First-principles data

hydroxylated monoclinic HfO2(-111), with 2.3 terminal OH and 2.3 bridging OH per nm², surface Hf atom (bonded to 6 O, and to Br of the adsorbate; 1.6 Å below the adsorbate-free surface's top heavy atom; one of 3 alike) beside reacted SiBr4 (split into Br3Si (on Hf and O) and Br (on Hf)), coverage 0.76 per nm² | PBEsol ΔSCF on r²SCAN+rVV10 geometries (remark: its lab check passed, but had no case like this; its calibration, in a metal, may not carry over; other products may be lower; less sure for a transition metal in a compound) | BE(Hf 4f7/2) relative to E_vac of the surface prior to adsorption (single-line experimental calibration): 21.22 eV